DFT results

[DD-r²SCANH with spin-orbit coupling] BiCdO2Cl (P2_1/m): calculated E_gap = 4.90 eV
[r²SCAN] CoAlO3 (R-3): calculated E_gap = 2.15 eV
[HSE] Li3AgTe2 (Pn-3m): calculated E_gap = 1.83 eV
[r²SCAN] PbSiO4 (I4_1/amd): calculated E_gap = 0.89 eV
[HSE06+D3] LuOAt (C2/m): calculated E_gap = 3.31 eV
[r²SCAN] MgInAlO4 (C2/m): calculated E_gap = 3.37 eV
[HSE] Cs2Cd3Te4 (Ibam): calculated E_gap = 2.45 eV; vs expt.: band gap = 2.45 eV (single crystal, direct, undoped)
[HSE] Si5O9Br2 (R3m): calculated E_gap = 6.40 eV